{"compound": "rhombohedral Al2Mo3Ti3", "space_group": "R32", "system": "(10-10) facet, 8.1 Å slab", "method": "r2SCAN", "surface energy [J/m2]": 2.3}
{"compound": "SnGe14Si", "space_group": "R3m", "method": "HSE06", "theoretical gap between filled and empty levels [eV]": 0.151}
{"compound": "Ca2Au3Bi", "space_group": "P6/mmm", "system": "Na substituting for Ca (next to 12 Au and 2 Ca), 1 in 12", "method": "r2SCAN+D3(BJ)", "remark": "doubtful", "density of states within about 0.4 eV of the Fermi level [states/eV per atom]": 0.342}
{"compound": "trigonal ZnHg2Cd3S6", "space_group": "P3m1", "system": "neutral V(Hg) defect (site 2 of 2), 48 atoms per supercell", "method": "HSE06", "theoretical widest gap near the Fermi level [eV]": 1.403, "theoretical gap between filled and empty levels [eV]": 0.000}
{"compound": "tetragonal Ru2TaTi3", "space_group": "P4/mmm", "system": "Zr(Ta) defect, 1 of 4 replaced", "method": "PBEsol", "density of states within about 0.4 eV of the Fermi level [states/eV per atom]": 0.651}
{"compound": "orthorhombic Mg2GeO4", "space_group": "Pbam", "system": "(010) facet, 9.0 Å slab", "method": "HSE06", "electron affinity [eV]": 2.5}
{"compound": "tetragonal Pt7VGe2", "space_group": "I4/mmm", "method": "PBEsol", "density of states within about 0.4 eV of the Fermi level [states/eV per atom]": 0.599, "spin polarisation near the Fermi level [%]": 21.03, "largest spin moment on one atom [μB]": 0.935}
{"compound": "Ba2Ti13O22", "space_group": "Cmce", "system": "C substituting for O (site 5 of 7), 1 in 44", "method": "r2SCAN", "lattice constant a [Å]": 11.65, "lattice constant b [Å]": 10.03, "lattice constant c [Å]": 14.07, "mean distance from the doped site to its 4 nearest neighbours [Å]": 1.961, "change in volume per atom [%]": 0.489}
{"compound": "Pt2YCa", "system": "thin (110)-oriented layer, around 10 Å in thickness, indices relative to the ordered structure's axes, outermost Ca exchanged for Sc", "method": "PBEsol", "density of states within about 0.2 eV of the Fermi level [states/eV per atom]": 0.559}
{"compound": "B20 NiSi", "space_group": "P213", "system": "Co substituting for Ni, 1 in 16", "method": "LAK", "remark": "doubtful: the average over energy may be far from the value at the Fermi level itself, and can even change the other way", "density of states within about 0.4 eV of the Fermi level [states/eV per atom]": 0.311}
{"compound": "monoclinic Ga2In2AsSb3", "space_group": "Pm", "system": "P(Sb) defect (site 3 of 3), 1 of 12 replaced", "method": "SG4", "remark": "doubtful: it includes the strain energy of another functional's geometry", "substitution energy [eV]": -0.4}
{"compound": "Ga8Se3S5", "space_group": "P1", "system": "neutral Ga vacancy (site 1 of 8), 32-atom cell", "method": "r2SCAN+D3(BJ)-ATM", "largest spin moment on one atom [μB]": 0.102}
{"compound": "trigonal Al4Cu2Ni3Pt", "space_group": "P3m1", "system": "(11-20) facet, 6.0 Å slab", "method": "LDA", "theoretical band gap [eV]": 0.0}
{"compound": "tetragonal Zn2Ni3W", "space_group": "P4/mmm", "system": "(101) facet, 5.1 Å slab", "method": "r2SCAN", "mean distance to the nearest neighbour [Å]": 2.447, "distance between the film's outermost nuclei [Å]": 4.416, "shortest distance between two atoms [Å]": 2.402}
{"compound": "trigonal PtSnSe4", "space_group": "P-3m1", "system": "W(Sn) defect, 1 of 4 replaced", "method": "optB88-vdW", "substitution energy [eV]": 0.1}
{"compound": "trigonal SnPb2S2Te", "space_group": "P-3m1", "system": "(10-10) facet, 11.1 Å slab", "method": "PBEsol", "remark": "doubtful: the cell's symmetry or starting geometry may have kept it from a lower structure", "electron affinity [eV]": 4.0}
{"compound": "tetragonal RbF2", "space_group": "I4/mmm", "system": "Ba(Rb) defect, 1 of 8 replaced", "method": "optB88-vdW", "density of states within about 0.4 eV of the Fermi level [states/eV per atom]": 0.898}
{"compound": "tetragonal SnNi2Hf2", "space_group": "P42/mnm", "system": "(101) facet, 9.7 Å slab", "method": "r2SCAN", "work function [eV]": 3.9}
{"compound": "trigonal HfGa2CdO6", "space_group": "P-3m1", "system": "(11-20) facet, 5.1 Å slab", "method": "r2SCAN", "ionization energy [eV]": 6.0}
{"compound": "Ti3Pt2Zn", "space_group": "Pmma", "method": "PBEsol", "remark": "doubtful", "largest spin moment on one atom [μB]": 0.000, "spin polarisation near the Fermi level [%]": -1.82}
{"compound": "EuCuGa3", "space_group": "I4mm", "method": "HISS", "remark": "not the ground state", "theoretical band gap [eV]": 0.0}
{"compound": "rhombohedral RhCs3F6", "space_group": "R-3", "system": "Ba(Cs) defect (site 1 of 2), 1 of 9 replaced", "method": "PBEsol", "lattice constant a [Å]": 6.543, "lattice constant c [Å]": 16.52, "mean distance from the doped site to its 6 nearest neighbours [Å]": 2.498, "change in volume per atom [%]": -1.846}
{"compound": "monoclinic Sn3Pb4S4Se3", "space_group": "Cm", "system": "neutral V(S) defect (site 4 of 4), 42-atom cell, chemical potentials of the pure elements", "method": "r2SCAN", "formation energy [eV]": 2.5}
{"compound": "orthorhombic VTi2ZrN4", "space_group": "F222", "method": "r2SCAN", "lattice constant a [Å]": 6.119, "lattice constant b [Å]": 6.158, "lattice constant c [Å]": 8.645}
{"compound": "trigonal Zn4Cd4S3Se5", "space_group": "P3m1", "system": "Cu(Zn) defect (site 2 of 4), 1 of 12 replaced", "method": "WC", "remark": "doubtful", "net spin moment of the cell [μB]": 0.070, "largest spin moment on one atom [μB]": 0.021}
{"compound": "hexagonal ZnAuRh2Ba4", "space_group": "P-6m2", "method": "HSE06", "density of states within about 0.4 eV of the Fermi level [states/eV per atom]": 0.626}
{"compound": "CaY2ZrO6", "space_group": "R3", "system": "La substituting for Y (site 2 of 2), 1 in 8", "method": "r2SCAN+rVV10", "substitution energy [eV]": 0.5}
{"compound": "orthorhombic MgPt7Ge2Bi2", "space_group": "Fmmm", "system": "Sb(Ge) defect, 1 of 4 replaced", "method": "PBEsol", "density of states within about 0.4 eV of the Fermi level [states/eV per atom]": 0.526}
{"compound": "monoclinic Ni4Pd3Pt", "space_group": "C2/m", "system": "Zn(Pd) defect (next to 8 Ni and 4 Pd), 1 of 12 replaced", "method": "BEEF-vdW", "density of states within about 0.4 eV of the Fermi level [states/eV per atom]": 1.422, "net spin moment of the cell [μB]": 15.14, "largest spin moment on one atom [μB]": 0.749}
{"compound": "rhombohedral MoS2", "system": "I(S) defect (site 2 of 2), 1 of 32 replaced", "method": "r2SCAN+D3(BJ)", "lattice constant a [Å]": 3.182, "lattice constant c [Å]": 18.75, "mean distance from the doped site to its 3 nearest neighbours [Å]": 2.774, "change in volume per atom [%]": 2.358}
{"compound": "monoclinic Ti3Zr2Si4", "space_group": "P21/c", "method": "HSE06", "density of states within about 0.4 eV of the Fermi level [states/eV per atom]": 0.456}
{"compound": "chalcostibite CuSbS2", "system": "Ti(Cu) defect, 1 of 8 replaced", "method": "LDA", "remark": "doubtful: it includes the strain energy of another functional's geometry", "substitution energy [eV]": -0.9}